Simulation summary

SnO2(110) on TeO2(101) was studied in r²SCAN+rVV10 with HSE06 band edges, where its valence offset (film less substrate) equals -1.10 eV and its conduction offset (film less substrate) equals -2.37 eV.